Simulation summary

According to r2SCAN+D3(BJ), C4H6N6Se3 (space group C2/c) has a density of 2.629 g/cm³, a mean distance to the nearest neighbour of 1.242 Å, a lattice constant a of 13.67 Å, a lattice constant b of 8.242 Å, a β of the conventional cell of 92.39 ° and a mean distance from the Se site to its first shell of neighbours of 1.841 Å.

According to BLYP, CaMgTi4O10 (space group Amm2) has a calculated band gap of 2.88 eV.

According to DFT (r2SCAN), Rb2CoF4 (space group I4/mmm) (spins alternating (110) planes) has a largest spin moment on one atom of 2.701 μB.

At the EV93 level, ZnInGaSe3Te (space group P1) (P1 atomic arrangement with 67% mixed pairs) shows a mean electron effective mass of 0.19 electron masses.

At the DFT (r2SCAN) level, Au3BiTe4 (space group C2/m) shows a density of states within about 0.2 eV of the Fermi level of 0.310 states/eV per atom.

At the PET-OMat-S (machine-learned potential) level, Zr4Ir2Co (space group R-3m) ((0001)-plane biaxial strain: +2%) shows a volume of 19.6 Å³ per atom.

According to hybrid DFT (HSE06), Ba5Bi2OSe (space group P4/mmm) has a formation energy of -1.72 eV per atom.

According to DFT (r2SCAN), Pb3Si3N8 (space group P-6) (+1.6% (0001) biaxial strain, out-of-plane dimension fixed) has an energy relative to the unstrained cell of 4.927 meV/atom and a mean in-plane stress, positive in tension of 3.868 GPa.

At the AM05 level, In2Zn2O5 (space group P-3m1) (on the lattice of Sc2Zn2O5) shows a mean electron effective mass of 0.20 electron masses.

According to DFT (r2SCAN), Ti12HfIn3 (space group Imm2) (P = 3 GPa) has a volume of 17.8 Å³ per atom.

According to vdW-DF-cx, C12H10Cl2ZnN2O4 (space group P-1) (remark: doubtful) has a hole mass (harmonic mean over directions) of 1.451 m_e.

According to HSE12s, TaAu6Sb (space group P4/mmm) has a lowest optical phonon at the zone centre (negative if imaginary) of 33.21 cm⁻¹.

At the PBEsol+D3 level, Ar (space group Im-3m) (at 2 GPa) shows a volume of 27.9 Å³ per atom.

At the hybrid DFT (HSE06) level, SrCaMg2Ag4 (space group Pmm2) ((010)-plane biaxial strain: +2.4%) shows a calculated band gap of 0.00 eV.

At the AM05 level, Y3SbO6 (space group R-3) shows a mean electron effective mass of 2.83 electron masses.

According to DFT (r2SCAN), SiS2 (space group Fd-3m) has a calculated band gap of 0.00 eV.

According to SevenNet-l3i5 (machine-learned potential), Ta4NbMo5 (space group P4/mmm) has an elastic constant C44 of 52.69 GPa, a Poisson's ratio (Hill average) of 0.396, a longitudinal speed of sound in a polycrystal of 4.842 km/s, a transverse speed of sound in a polycrystal of 2.012 km/s and an elastic Debye temperature of 263.8 K.

According to DFT (r2SCAN), Mg3SnPb2As3Sb3 (space group Cm) has a mean distance from the Mg site to its 4 nearest neighbours of 2.705 Å.

At the DFT (r2SCAN) level, UNi5Si3 (space group P4/mmm) (remark: doubtful) shows an elastic constant C11 of 286.3 GPa, an elastic constant C12 of 61.76 GPa, an elastic constant C13 of 133.4 GPa, an elastic constant C33 of 260.9 GPa and an elastic constant C44 of 95.12 GPa.

According to PET-OMat-S (machine-learned potential), Sc5Ag4Si (space group P4/mmm) has a volume of 19.8 Å³ per atom.

According to mBEEF, Sr3ScPt4 (space group P4/mmm) (remark: doubtful: it includes the strain energy of another functional's geometry) has a formation energy of -0.82 eV per atom.

According to hybrid DFT (HSE06), WCo2Zn (space group P4/mmm) ((001)-plane biaxial strain: -2.4%) has a calculated band gap of 0.00 eV.

At the DFT (r2SCAN) level, V2Sn (space group Cmcm) shows a volume of 15.7 Å³ per atom.

According to Stillinger-Weber (force field), Hg3Zn3Se4Te2 (space group P3m1) (+3% biaxial strain in the (0001) plane, other dimensions held) has an energy relative to the unstrained cell of 18.44 meV/atom and a mean in-plane stress, positive in tension of 3.455 GPa.